First-principles data

According to r2SCAN+rVV10, a surface Ru atom (bonded to O and 9 Ru, and to O of the adsorbate; 1.1 Å below the adsorbate-free surface's top heavy atom) beside adsorbed atomic O on Ru(0001)-(2×2) with 0.25 ML of O in hcp sites (adsorption density 0.99 nm⁻²) (remark: a bond of the surface opens) has a bond distance R(Ru–O) of 2.01 Å, a length of the shortest ruthenium–ruthenium bond of 2.60 Å, a longest Ru–Ru bond length of 2.85 Å and a Ru–O bond length to the adsorbate of 2.03 Å.